DFT results

compound; system; functional; remark; result
stepped H-covered Si(001)-(2×1) with SB steps of the rebonded type; "reaction SiHCl3(g) + H* → SiHCl2* + HCl(g) (exchange with a surface group; the two bonds swap partners) at a surface Si atom that is rebonded to a step, 4.73 nm² cell"; RPBE//r2SCAN+rVV10; not checked against measurements; "binding energy before reaction (negative if bound) 0.36 eV; net reaction energy including product desorption, from separated reactants to separated products 0.84 eV; reaction energy ΔE, separated reactants → adsorbed products (before desorption) 1.15 eV; desorption energy of the gaseous product -0.31 eV"
SiO2(101) (α-cristobalite, 4.9 single silanols/nm²); "reaction O-WF5* + H → O-WF4* + HF (ligand's removal by a hydrogen atom; following O-H* + WF6 → O-WF5* + HF; the grafted W is bonded to one O of the surface), 1.63 nm² cell"; HSE06-D3(BJ)//r2SCAN+rVV10 with a ωB97M-V cluster correction; "not checked against measurements; no other adsorption site was searched"; initial-state adsorption energy ΔE_ads (negative if energetically favourable) 0.02 eV
Cl-terminated m-HfO2(-111) (9.2 Cl nm⁻²); ligand transfer Cl* + BBr3 → Br* + BClBr2, which hands Br to a top Hf atom (originally bonded to 4 O and 3 Cl), 1.31 nm² cell; RPBE//r2SCAN+rVV10; "not checked against measurements; includes the strain of a crowded layer"; initial-state adsorption energy E_ads (negative values indicate binding) 0.23 eV